Relaxed structures from a DFT study of these cases:
- cleavage on the (101) plane of TiSi (Pnma); FeB-type structure, axes b < c < a
- the (101) surface of TiSi (Pnma); FeB-type structure, axes b < c < a, cut between atomic planes 0.38 Å apart, with Ti outermost on both sides

They can include metastable forms, forms that only their symmetry keeps from distorting, and reference structures, such as a clean host or a free molecule. Many lattices were held, and may come from another functional. Learned potentials proposed many of the starting structures, and made any amorphous part.

A slab (16 Si and 16 Ti atoms), relaxed in r2SCAN with the first 8 atoms held:
32
Lattice="3.6322 0 0 0 8.1999 0 0 0 27.5" pbc="T T F"
Ti 2.724 7.528 11.979
Si 0.908 0.824 13.023
Ti 2.724 2.648 12.995
Si 2.724 5.378 13.371
Si 0.908 4.046 14.169
Si 2.724 0.4 14.517
Ti 0.908 6.775 14.544
Ti 0.908 1.895 15.561
Si 0.908 2.17 6.314
Si 2.724 6.416 6.555
Ti 0.908 4.647 6.677
Ti 0.908 7.944 7.544
Ti 2.724 2.377 8.044
Si 0.908 3.849 9.082
Ti 2.724 5.651 9.057
Si 2.724 0.182 9.351
Si 0.908 7.084 10.194
Ti 0.908 1.604 10.587
Si 2.724 3.432 10.577
Ti 0.908 4.94 11.601
Ti 2.724 4.483 15.938
Si 0.908 5.991 16.963
Ti 2.724 7.82 16.953
Si 2.724 2.339 17.346
Si 0.908 1.042 18.189
Ti 0.908 3.772 18.483
Si 2.724 5.574 18.458
Ti 0.908 7.046 19.496
Ti 2.724 1.479 19.995
Ti 2.724 4.776 20.863
Si 0.908 3.007 20.984
Si 2.724 7.254 21.225

A slab (16 Si and 16 Ti atoms), relaxed in r2SCAN with the first 10 atoms held:
32
Lattice="3.6322 0 0 0 8.1999 0 0 0 27.3" pbc="T T F"
Si 2.724 3.435 11.731
Ti 0.908 1.61 11.759
Ti 0.908 4.931 12.775
Ti 2.724 7.528 13.152
Si 0.908 0.824 14.196
Ti 2.724 2.648 14.169
Si 2.724 5.378 14.544
Si 0.908 4.046 15.342
Si 2.724 0.4 15.69
Ti 0.908 6.775 15.718
Si 0.908 6.812 6.219
Ti 2.724 0.533 6.434
Si 2.724 3.177 6.454
Si 0.908 1.993 7.395
Si 2.724 6.467 7.701
Ti 0.908 4.633 7.815
Ti 0.908 7.998 8.819
Ti 2.724 2.355 9.193
Si 0.908 3.854 10.235
Ti 2.724 5.688 10.167
Si 2.724 0.216 10.585
Si 0.908 7.078 11.375
Ti 0.908 1.897 16.71
Ti 2.724 4.51 17.142
Ti 2.724 7.806 18.133
Si 0.908 5.999 18.208
Si 2.724 2.325 18.474
Si 0.908 1.048 19.239
Ti 0.908 3.7 19.56
Si 2.724 5.57 19.816
Ti 0.908 7.198 20.613
Ti 2.724 1.17 20.91

A slab (16 Si and 16 Ti atoms), relaxed in r2SCAN with the first 8 atoms held:
32
Lattice="3.6322 0 0 0 8.1999 0 0 0 28" pbc="T T F"
Si 0.908 4.046 12.399
Si 2.724 0.4 12.747
Ti 0.908 6.775 12.775
Ti 0.908 1.895 13.792
Ti 2.724 4.492 14.169
Si 0.908 5.988 15.213
Ti 2.724 7.813 15.185
Si 2.724 2.342 15.561
Ti 2.724 2.318 6.532
Si 0.908 3.913 7.107
Si 2.724 0.06 7.449
Ti 2.724 5.641 7.493
Si 0.908 7.105 8.449
Ti 0.908 1.613 8.748
Si 2.724 3.425 8.836
Ti 0.908 4.937 9.835
Ti 2.724 7.522 10.21
Si 0.908 0.821 11.231
Ti 2.724 2.647 11.252
Si 2.724 5.377 11.615
Si 0.908 1.011 16.346
Ti 0.908 3.741 16.708
Si 2.724 5.567 16.73
Ti 0.908 7.066 17.75
Ti 2.724 1.451 18.126
Si 0.908 2.963 19.124
Ti 2.724 4.775 19.213
Si 2.724 7.483 19.512
Ti 0.908 0.747 20.468
Si 0.908 6.328 20.512
Si 2.724 2.474 20.854
Ti 0.908 4.07 21.429

A slab (16 Si and 16 Ti atoms), relaxed in r2SCAN with the first 8 atoms held:
32
Lattice="3.6322 0 0 0 8.1999 0 0 0 28" pbc="T T F"
Si 0.908 4.046 12.399
Si 2.724 0.4 12.747
Ti 0.908 6.775 12.775
Ti 0.908 1.896 13.792
Ti 2.724 4.493 14.169
Si 0.908 5.989 15.213
Ti 2.724 7.813 15.185
Si 2.724 2.343 15.561
Si 0.908 7.303 6.099
Ti 2.724 0.646 7.118
Si 0.908 3.597 7.156
Ti 2.724 5.74 7.241
Si 0.908 7.298 8.414
Si 2.724 3.38 8.672
Ti 0.908 1.646 9.011
Ti 0.908 4.949 9.717
Ti 2.724 7.577 10.173
Ti 2.724 2.656 11.208
Si 0.908 0.816 11.322
Si 2.724 5.379 11.546
Si 0.908 1.01 16.415
Si 2.724 5.572 16.639
Ti 0.908 3.732 16.752
Ti 0.908 7.012 17.788
Ti 2.724 1.439 18.243
Ti 2.724 4.742 18.95
Si 0.908 3.008 19.289
Si 2.724 7.29 19.547
Ti 0.908 0.649 20.72
Si 2.724 2.791 20.805
Ti 0.908 5.742 20.842
Si 2.724 7.286 21.861
